DFT results

crystal & case & functional & remark & core-level C 1s binding-energy shift (relative to C bonded to H and 2 C in gaseous aniline, 1.39 and 1.40 Å from its heavy neighbours) [eV] & initial-state part of the C 1s shift (relative to C bonded to H and 2 C in gaseous aniline, 1.39 and 1.40 Å from its heavy neighbours) [eV] & final-state (screening) part of the C 1s shift (relative to C bonded to H and 2 C in gaseous aniline, 1.39 and 1.40 Å from its heavy neighbours) [eV] \\
\hline
dried amorphous SiO2, with strained, exposed Si and 1.4 free OH per nm² & C atom (bonded to H and 2 C; one of 5 alike) of intact adsorbed aniline, coverage 0.69 per nm² & r2SCAN ΔSCF on r2SCAN+rVV10 geometries & not checked against measurements; one small patch, and a learned potential made the glass; the surface is metastable, as it has a lower form & 0.82 & 1.48 & -0.66 \\